Calculated properties

formula	space group	system	theory	electron affinity [eV]
La5O2NS4	C2/m	(001) surface, ending in half a plane of S over S and La, from the bulk band edges	hybrid DFT (HSE06)	3.7